## non-crystalline Y2O3, reaction Y-O + NH3 → Y-NH2 + H-O of one molecule with one Y-O bond, pre-reaction complex at one 2.19 Å bond chosen for its low TS energy, attacked Y coordinated by 6 O, leaving O by 3 Y at 113° and 124° to that bond
r2SCAN+rVV10 results
remark: a learned potential made the glass; other bonds change too
Y–O distance (attacked atom to leaving atom): 2.22 Å
internuclear distance r between the attacked yttrium and the nitrogen of the attacking molecule: 2.94 Å
d(N_molecule–H_transferred): 1.05 Å
r(leaving O···transferred H): 1.73 Å